Calculated properties

Q: What does HSE06@PBE give for a (11-20)-oriented surface of AgLi3PCl (No. 160) (thickness t = 3.5 Å)?
A: The computed minimum direct band gap is 2.302 eV.

Q: What does PBE+D3(BJ) give for a (010)-oriented surface of potassium nitrate phase IV (thickness t = 10.6 Å)?
A: The computed minimum direct band gap is 2.499 eV.

In the lab, bulk MgO (Fm-3m) shows a band gap of 7.8 eV (direct).
Q: What does HSE06@PBE give for a (110)-oriented surface of rock-salt magnesia (thickness t = 8.9 Å)?
A: The computed minimum direct band gap is 3.670 eV.

Q: What does PW91 give for a (010)-oriented surface of Cd3SSeTe (No. 44) (thickness t = 11.1 Å)?
A: The computed minimum direct band gap is 1.060 eV.